DFT results

r²SCAN+rVV10 gives the band of the rock of CH2 bonded to O and Ru (mixed with the twist of CH2 bonded to O and Ru; one mode per cell) at the reacting site after the step OMe* → H2C=O* + H* (earlier: OMe is adsorbed alone) on bare ruthenium (0001) substrate (1.0 nm² per periodic cell) (remark: such values missed their lab check in r2SCAN+rVV10; the product may have lower forms) a harmonic vibrational wavenumber ν̃ of 636 cm^-1 and a harmonic frequency with H replaced by D of 464 cm^-1.
r²SCAN+rVV10 gives the band of the skeletal bend at Si bonded to two C, N and O (mixed with the skeletal bend at Hf bonded to N and six O; the lower in wavenumber of 2 such; one mode per cell) at the reacting site after the step SiMe2(NMe2)2 → SiMe2(NMe2)* + NMe2* on bare monoclinic HfO2(-111) (1.3 nm² cell) (remark: not checked against measurements; the product may have lower forms; less sure, as it couples to atoms that were held) an IR intensity per cell with the field normal to the surface of 0.1 km/mol.
r²SCAN gives a •Si≡C3 center with Cl added close to the interface of Al2O3 with (0001)-oriented 4H-SiC (d = 0.9 Å into 4H-SiC, interface 1: Al2O3/Si-face 4H-SiC(0001)) (remark: one site in one model; the site was built around H, so may be tight; a lower structure may be missing; the passivant also bonds to other atoms; not checked against measurements) a binding energy E_b referenced to an isolated Cl atom, positive for a bound state, with the defect charge unchanged at 0 of 4.41 eV, a binding energy with respect to free atomic chlorine (positive when bound) for E_F at the valence band edge of 4H-SiC of 3.29 eV, a Cl binding energy E_b (free-atom reference, positive if bound, E_F at 4H-SiC midgap) of 4.41 eV and a Cl removal energy referenced to the free atom at E_F = E_v + E_g of 4H-SiC (positive if bound) of 3.95 eV.
LDA predicts that yttrium- and cerium-doped Pca2_1 HfO2 with the two dopants on 6.25% and 3.12% of the cation sites respectively and 1.56% of the O sites vacant for charge compensation (at zero stress, single quasirandom Hf29Y2CeO63 supercell without domain walls, tensor axes: 1 long axis, 3 along P (P = 0 in fluorite)) (remark: not checked against measurements) has a second-order elastic constant C11 of 400 GPa, a second-order elastic constant C22 of 396 GPa, a second-order elastic constant C33 of 391 GPa, a second-order elastic constant C23 of 136 GPa, a second-order elastic constant C13 of 137 GPa and a second-order elastic constant C12 of 165 GPa.
HSE predicts that P incorporated on the Si sublattice adjacent to Y incorporated on the Hf sublattice (PSi–YHf) in hafnon (HfSiO4) (ground-state configuration in each charge state) (remark: the supercell may bias an open shell's anisotropy; it may have changed its form; not checked against measurements) has a Fermi level above E_V at which the stable charge state changes between +1 and 0, with -2% biaxial strain in the (001) plane of 0.015 eV.
RPBE gives a lone Rh ad-atom on Mo(211) (remark: the same calculation in r2SCAN+rVV10 missed its lab check on metal adatoms) an adsorption energy relative to the free atom (negative = bound) of -5.562 eV.
TASK on r²SCAN geometries predicts that heavily bismuth-doped GaN (P63mc, 6.25% of the nitrogen replaced, 2.7×10²¹ dopant atoms/cm³) (periodically doped with neutral impurities, r2SCAN cell parameters from before doping, excluding SOC) (remark: not checked against measurements) has a number of free carriers per dopant atom in the host bands of 0.00.
BEEF-vdW on rescaled rev-vdW-DF2 geometries gives outward migration of atomic oxygen at the silicon-terminated (10-12) surface of TaSi2 (least strongly bound atom of the O adlayer (9.8 nm⁻², 10 per cell), from its lowest-energy site within 2.15 Å below the surface to its lowest-energy adsorption site, other adatoms remaining on the surface) (remark: not checked against measurements; a whole plane shifted sideways, so it may depend on the slab's size) an overall classical barrier height (ZPE excluded) of 2.48 eV.
PBEsol at r²SCAN's lattice gives B incorporated on the Ga sublattice adjacent to a N monovacancy (BGa–VN) in hexagonal GaN (+1 charge state, C_3v configuration) a mean B–N distance (defect B to 3 N neighbours) of 1.531 Å.
LAK on r²SCAN geometries gives an In atom (bonded to 5 O at 2.12 to 2.18 Å) in amorphous In-Zn oxide (In:Zn = 2:1) (defect-free, quenched sample 7) (remark: such values missed their lab check, which had only other elements; a learned potential made the glass) a ¹¹⁵In quadrupole coupling C_Q (eQV_zz/h) of 286 MHz.
HSE predicts that H interstitial in amorphous Sn-Zn-O (Sn:Zn = 1:1) (mean for 7 sites with 1 tin and 2 zinc next to the hydroxyl oxygen) (remark: a learned potential made the glass; not checked against measurements) has a lowest single-step proton hopping barrier between O atoms, charge state +1 of 0.64 eV.
HSE predicts that Be on a lattice site adjacent to O on a lattice site (BeC–OC) in diamond (C) (charge +1, spin 1/2, about Cs symmetry, nucleus: Be with 3 C at 1.63 to 1.75 Å and 1 O at 1.64 Å, part of the defect, 1.75 Å from the atom with the most spin) has a smallest-magnitude principal ⁹Be hyperfine value of -4.18 MHz, a middle in absolute value of the three ⁹Be principal hyperfine couplings of 7.46 MHz and a largest-magnitude principal ⁹Be hyperfine value of 7.77 MHz.
r²SCAN on HSE06 geometries predicts that Ag in an interstitial position (Ag_i) in beta-Si3N4 (charge state 0, total spin S = 1/2, approx. point group C3h) has a total spin population on the Ag atoms of 0.41 electrons, a total spin population on the N atoms of 0.47 electrons and a total spin population on the Si atoms of 0.11 electrons.
RPBE//rev-vdW-DF2 gives cyclo[CH(SiCl3)CHCHCHCH] on Si/Ti-terminated (131)-oriented TiSi2 (C54 structure type, axes chosen so that a < b < c) (remark: the same calculation in rev-vdW-DF2 missed its lab check; some starts fell apart, so it may be short-lived) an adsorption energy ΔE_ads (exothermic negative) of -0.20 eV and a reaction energy of formation from gaseous HCl, SiH4, CH4 and H2 of 4.31 eV.
harmonic transition-state theory on optB88-vdW//rev-vdW-DF2 predicts that the decomposition of surface-bound SiH2I to surface-bound SiHI and H on Si-terminated ZrSi2(021) (c < a < b) (remark: the same calculation in rev-vdW-DF2 missed its lab check on barriers; a pose with a barely broken bond is lower) has a log10 k_f(200 °C) in s⁻¹ of 7.2, a log10 k_f(300 °C) in s⁻¹ of 8.2 and a log10 k_f(400 °C) in s⁻¹ of 8.9.
rev-vdW-DF2 predicts that an ordered monolayer of the alkyne C14H26 (R-C≡CH → RCC* + ½ H2, R = dodecyl) on adsorbate-free Ta(110) surface (2-molecule cell, 3.72 molecules/nm²) (remark: this kind of calculation missed its lab check) has an adlayer thickness from the outermost atom of the uncoated surface to that of the adsorbates, disregarding hydrogen of 12.0 Å.
HSE06 on r²SCAN geometries gives InAlP2 (P-4m2) with C on 6.25% of the P sites (1.4×10²¹ cm⁻³) (ordered alloy, periodic array of neutral dopants, at the undoped r2SCAN lattice, no spin-orbit coupling) (remark: not checked against measurements) a shift of the valence band maximum on doping, referenced to the host atomic cores of 0.147 eV, a remaining spectral weight at the top of the valence band of 98 %, a fraction of the valence band edge state on carbon of 4.5 %, a CBM shift upon doping, with host-core alignment of 0.087 eV, a fraction of spectral weight preserved at the conduction band edge of 99 % and a CBM weight on C of 1.9 %.
B3LYP-D4/C-PCM predicts that TS3 for Si–O cleavage by H3PO4 in the SiO2 cluster model Si(OH)3-OSi(OH)3 in aqueous solution (1 further explicit water, etchant at 1 mol/L, associative path; at this point: Si-O breaks) has a Si–O(leaving group) distance of 2.210 Å and an imaginary frequency (absolute value) of 98 cm^-1.
LAK on r²SCAN geometries predicts that a Ga atom (bonded to 4 O; 3.25 Å from the defect) at an O vacancy holding one H (charge -1; as H on metal; the missing O was bonded to 2 In and 2 Zn; nearest metals Zn at 1.9 Å, In at 2.1 Å, Zn at 2.7 Å, In at 3.0 Å and Ga at 3.2 Å) in amorphous In-Ga-Zn oxide (In:Ga:Zn = 1:1:2) (remark: such values missed their lab check; a learned potential made the glass; metals trap two of the electrons, and in HSE06 such forms are almost never as stable as charge +1) has a ⁷¹Ga quadrupolar coupling constant C_Q of 16.2 MHz.
LAK with a full core hole on r²SCAN geometries predicts that an O atom (neighbours Ga at 1.86 Å (which has 4 O), Ga at 1.90 Å (4 O), Ga at 1.92 Å (4 O); 3.82 Å from the defect) at an O vacancy (charge +2; the missing O was bonded to 1 In and 2 Ga; nearest metals In at 1.9 Å, Ga at 2.0 Å, Ga at 2.6 Å, Ga at 2.7 Å and In at 3.3 Å) in In-Ga-O in the amorphous phase (In:Ga at. ratio 1:5) (broadening width 1 eV, energies corrected to reproduce the experimental peak in ZnO) (remark: such values missed their lab check; a learned potential made the glass; includes a lasting rearrangement of the glass) has a rising-edge energy at 0.25 Mb in the O K-edge absorption spectrum of 533.38 eV, an O K-edge absorption centroid position in the 528–548 eV window of 538.63 eV, an O K-edge XAS peak position (1st of 2 peaks) of 535.8 eV and a photon energy of O K-edge absorption peak 2 of 2 of 539.1 eV.
B3LYP-D4/C-PCM gives the first intermediate in the aqueous cleavage of the Si-N bond of Si(NH2)3-NH2 (a cluster model of silicon nitride) by acid hydrolysis with H3O⁺ (2 further explicit waters, etchant at 1 mol/L, associative path; at this point: adduct) a Si–N(leaving group) distance of 1.721 Å, a Si–O bond distance (new bond) of 1.944 Å and an angle θ between the newly formed bond and the bond to the leaving group (LG) of 90 °.
LDA gives parallel bilayer GaS sliding from the AbbA BccB to the AbbA CaaC configuration (8 GPa out-of-plane compression, bottom-to-top site notation, anions capitalized) (remark: not checked against measurements) a monolayer 2D elastic constant C11 of 94.0 N/m and a monolayer 2D elastic constant C12 of 22.5 N/m.
r²SCAN predicts that an In atom (bonded to 5 O and 1 H; to 5 O without the defect; 2.22 Å from the defect) at an O vacancy holding one H (charge -1; as H on metal; the missing O was bonded to 2 In, 1 Ga and 1 Zn; nearest metals Ga at 1.9 Å, Zn at 2.1 Å, In at 2.2 Å, In at 2.4 Å and In at 3.6 Å) in amorphous indium gallium zinc oxide with an atomic ratio of In:Ga:Zn = 3:2:1 (remark: not checked against measurements; a learned potential made the glass; it may ionize in a larger cell; metals trap two of the electrons, and in HSE06 such forms are almost never as stable as charge +1; without the cell's charged background, about 0.2 eV higher per unit of positive charge; with the core hole its sign may differ) has an initial-state indium 1s core-electron binding energy minus its mean value in the film without defects of 0.24 eV and an initial-state In 1s core-level binding energy shift relative to the same atom in the defect-free structure of 0.25 eV.
r²SCAN gives interstitial B at the coincidence heterointerface joining Al-terminated θ-phase CuAl2(001) to Ta-terminated WC-structured TaN(0001) (area per solute 1.08 nm², supercell with 3:15 surface cells, rotation angle 15°, in-plane strains in TaN of 0.1% and -3.7%) (remark: this method missed its lab check; an idealized interface, with no sites tried inside the TaN; the fracture surfaces are metastable; may depend strongly on the coverage; the host has moments that may be an artifact; the conductor would break within itself first) a solute-induced change in the work of separation per solute atom in the Rice-Wang model, solute on the CuAl2 side after fracture (negative = embrittling) of -0.54 eV and a ΔW_sep/A, solute on the CuAl2 fracture surface of -0.08 J m-2.